{"compound": "cubic Cr4FeLiSe8", "space_group": "F-43m, no. 216", "method": "r2SCAN meta-GGA", "total magnetic moment per atom [Bohr magnetons per atom]": 0.50}
{"compound": "tetragonal ordered Hg0.75Zn0.25Te", "space_group": "I-42m, no. 121", "method": "r2SCAN+rVV10", "total magnetic moment per atom [Bohr magnetons per atom]": 0.00}
{"compound": "monoclinic BiBa2O3I", "space_group": "P21/m, no. 11", "method": "r2SCAN+rVV10", "total magnetic moment per atom [Bohr magnetons per atom]": 0.00}
{"compound": "orthorhombic CrV2Si", "space_group": "Ama2, no. 40", "method": "r2SCAN meta-GGA", "total magnetic moment per atom [Bohr magnetons per atom]": 0.00}